First-principles data

* Nb3WO8 [Immm, No. 71], at 20 GPa: MS2 density of electronic states g(E) within roughly 0.4 eV on either side of the Fermi level 0.412 states/eV per atom
* RuCo2PtSi8 [P2/m]: DFT (LDA) density of electronic states g(E) within roughly 0.4 eV on either side of the Fermi level 0.349 states/eV per atom